DFT results

Formula & Symmetry & System & Method & Remark & Substitution energy [eV] \\
\hline
NbMoB2 & Amm2 & Ta substitutional on Nb, sublattice concentration 1/7 & DFT-PBEsol & - & -0.02 \\
SnGe2Si4 & P1 & As substitutional on Sn (next to 1 Ge, 1 Si and 2 Sn), sublattice concentration 1/4 & DFT (LDA) & doubtful: it includes the strain energy of another functional's geometry & -0.08 \\
In2AlAs3 & C222_1 & Ge substitutional on As (next to 2 Al and 2 In), sublattice concentration 1/12 & PET-OMAD-S (machine-learned potential) & - & 1.24 \\
Au7AgIn2Sn2 & C2/m & Sb substitutional on Sn, sublattice concentration 1/4 & AM05 & doubtful: it includes the strain energy of another functional's geometry & 0.13 \\
LaAlGe & P6_3/mmc & Zr substitutional on La (site 1 of 2), sublattice concentration 1/12 & DFT-HSE06 & - & 1.77 \\
Ta9Co2S6 & P-62m & Fe substitutional on Co, sublattice concentration 1/4 & r2SCAN+rVV10 & - & 0.47 \\
NaCl-type SnSe & - & Cu substitutional on Sn, sublattice concentration 1/16 & DFT-HSE06 & doubtful: it includes the strain energy of another functional's geometry & 0.40 \\
CoSi4 & I4/mmm & Ni substitutional on Co, sublattice concentration 1/5 & DFT-HSE06 & - & 0.45 \\
Cs2GeClBr5 & I4mm & Si substituting for Ge, 1 in 4 & DFT-r2SCAN & - & -0.84 \\
Pb3Sn2HgTe6 & Pm & Al substitutional on Pb (site 2 of 3), sublattice concentration 1/6 & DFT (LDA) & doubtful: it includes the strain energy of another functional's geometry & 0.11 \\
In4Ga2N5As & P1 & Si substituting for Ga (4-fold site), 1 in 4 & r2SCAN+SOC & doubtful: it includes the strain energy of another functional's geometry & -0.03 \\
B2 VRu & - & Rh substitutional on vanadium, sublattice concentration 1/16 & DFT-HSE06 & - & -1.65 \\
Ti2HgCl4 & P-1 & Se substituting for Cl (site 2 of 2), 1 in 16 & rVV10 & - & 1.44 \\
Ru2CoNiAl4 & P4/mmm & Pd substitutional on Ru (site 1 of 2), sublattice concentration 1/8 & DFT-PBEsol & - & -0.32 \\
Cu2GeS3 & Cmc2_1 & In substitutional on Ge, sublattice concentration 1/6 & DFT-r2SCAN & - & -0.63 \\
FeGa3 & P4_2/mnm & Nb substitutional on Fe, sublattice concentration 1/8 & DFT-PBEsol & - & 2.07 \\